DFT results

CCSD(T)//ωB97X-D3(BJ) predicts that In(CH3)3 + BH3 → InH(CH3)2 + BH2CH3 (gas-phase ligand exchange) (remark: not checked against measurements) has an enthalpy change from reactants to products at 298 K of -27.6 kJ mol⁻¹.
r2SCAN-D4//PBE0-D3(BJ) predicts that the gas-phase reaction Ru(Me-amd)2(CO)2 → Ru(Me-amd)(CH3)(CO)2 + CH3NCNCH3 (Me-amd: N,N'-dimethylacetamidinate) (remark: not checked against measurements) has a molar enthalpy of reaction at 298 K of 197.9 kJ mol⁻¹.
PW6B95-D3(BJ)//ωB97X-D3(BJ) gives the gas-phase abstraction Ir(EtCp)(chd) + H → Ir(cyclo[C(CH2CH2)CHCHCHCH])(chd) + H2 (chd: 1,3-cyclohexadiene) (remark: the same calculation in ωB97M-V missed its lab check on transition metals' reaction enthalpies) an enthalpy change from reactants to products at 298 K of -10.9 kJ mol⁻¹.
ωB97M-V//ωB97X-D3(BJ) gives the gas-phase reaction MoCl5 + Si(NH2)(OSiH3)3 → Mo(NHSi(OSiH3)3)Cl4 + HCl (second reactant: a molecular model of an amino group on oxide; surface modeled: silicon oxynitride) (remark: not checked against measurements) an enthalpy change from reactants to products at 298 K of -36.2 kJ mol⁻¹, a Gibbs free energy of the products relative to the reactants at 100 °C and 1 bar of -10.9 kJ mol⁻¹, a Gibbs free energy of the products relative to the reactants at 200 °C and 1 bar of -4.0 kJ mol⁻¹, a Gibbs free energy of the products relative to the reactants at 300 °C and 1 bar of 2.8 kJ mol⁻¹ and a Gibbs free energy of the products relative to the reactants at 400 °C and 1 bar of 9.5 kJ mol⁻¹.
ωB97M-V//ωB97X-D3(BJ) predicts that the silyl-transfer reaction MoOCl4 + SiH4 → MoO(SiH3)Cl3 + HCl in the gas phase (remark: not checked against measurements) has an enthalpy change from reactants to products at 298 K of 11.7 kJ mol⁻¹, a Gibbs free energy of the products relative to the reactants at 100 °C and 1 bar of 5.9 kJ mol⁻¹, a Gibbs free energy of the products relative to the reactants at 200 °C and 1 bar of 4.4 kJ mol⁻¹, a Gibbs free energy of the products relative to the reactants at 300 °C and 1 bar of 2.8 kJ mol⁻¹ and a Gibbs free energy of the products relative to the reactants at 400 °C and 1 bar of 1.1 kJ mol⁻¹.
PBE0-D3(BJ) gives the gas-phase reaction AlEt3 + HF → AlEt2F + C2H6 a reaction enthalpy change, ΔH_rxn (298 K) of -195.6 kJ mol⁻¹ and a ΔrS(298 K, 1 bar) of 15 J/(mol K).
ωB97M-V//ωB97X-D3(BJ) gives Zn(C2H5)2 + HI → Zn(C2H5)I + C2H6 (gas-phase protonolysis) an enthalpy change from reactants to products at 298 K of -187.5 kJ mol⁻¹, a Gibbs free energy of the products relative to the reactants at 100 °C and 1 bar of -185.9 kJ mol⁻¹, a Gibbs free energy of the products relative to the reactants at 200 °C and 1 bar of -185.4 kJ mol⁻¹, a Gibbs free energy of the products relative to the reactants at 300 °C and 1 bar of -184.8 kJ mol⁻¹ and a Gibbs free energy of the products relative to the reactants at 400 °C and 1 bar of -184.0 kJ mol⁻¹.
r2SCAN-D4//PBE0-D3(BJ) predicts that the gas-phase reaction CH2CHC(O)CHCHCCH → CH2CHCO + CHCHCCH (remark: not checked against measurements) has a molar enthalpy of reaction at 298 K of 366.4 kJ mol⁻¹.